Computed values

compound	symmetry	system	theory	remark	result
Cd3MgTe3Se	Pm	-	optB88-vdW	-	electron effective mass 0.08 electron masses
InPbSb	P3m1	-	HSE	-	volume 31.2 Å³ per atom
gamma2′-CdAu	-	-	PET-MAD-S 1.6 (machine-learned potential)	-	highest zone-centre vibration of the computed cell 147.6 cm⁻¹
Ta2ZrVGe2	I4mm	-	LDA	-	density of states within about 0.2 eV of the Fermi level 0.583 states/eV per atom
ScSbCo2O6	R3	-	HSE	not the ground state	magnetic moment 0.60 μB per atom
CuSiP2	P-4m2	-	GGA-PBEsol	without LO-TO splitting	highest zone-center phonon 512 cm⁻¹
K2SbO3F	I4mm	-	RPA@r²SCAN	-	formation energy -2.02 eV per atom
InAgCaSi2	I-4m2	-	SCAN	doubtful: it includes the strain energy of another functional's geometry	formation energy -0.18 eV per atom
AlGa3P4	P-4m2	-	HSE	-	calculated smallest direct gap 2.306 eV
SnIn2MgN4	I-42m	using the MgGa2SnN4 cell parameters	HSE12s	-	lowest optical phonon at the zone centre (negative if imaginary) 137.5 cm⁻¹
InScY2N4	Cmmm	under 8 GPa pressure	vdW-DF	-	volume 13.4 Å³ per atom
NiZrSi2	P4/nmm	using the TiNiSi2 cell parameters	r²SCAN	-	mean distance to the nearest neighbour 2.421 Å; mean distance from the Zr site to its 12 nearest neighbours 2.702 Å